{"compound": "non-crystalline SiO2 with 4.1 surface OH groups per square nanometer", "system": "reaction O-H* + Ru(tmm)(CO)3 → O-Ru(CO)3(tmm·H)* (Ru(tmm)(CO)3 = tricarbonyl(trimethylenemethane)ruthenium) at a full inhibitor layer of benzotriazole (bound by benzotriazole + OH* → C6H4N3* + H2O; 2.1 per nm²), 1.45 nm² cell", "method": "r²SCAN+rVV10", "remark": "one patch of a glass that a learned potential made; the slab has a lower form", "H–C distance of the forming or breaking bond in the activated complex [Å]": 1.25, "Ru–O distance of the forming or breaking bond in the activated complex [Å]": 2.97, "O–H distance of the forming or breaking bond in the activated complex [Å]": 1.52, "Ru–C distance of the forming or breaking bond in the activated complex [Å]": 2.45}